Crystal, System, Theory, Remark, (+2/+1) charge transition level above the VBM of 4H-SiC [eV], (+2/0) charge transition level above the VBM of 4H-SiC [eV], (+1/0) charge transition level above the VBM of 4H-SiC [eV]
vacant O site near the boundary between a nitrided SiO2 film and the polar faces of the 4H polytype of SiC, "SiO2/Si-face 4H-SiC(0001) after nitridation, within the amorphous SiO2 layer 0.9 Å from interface 1, bonded neighbors of the site: 2 Si", TASK, one site in one model; one charge is only metastable; the same calculation in HSE06 missed its lab check, -0.06, -0.24, -0.41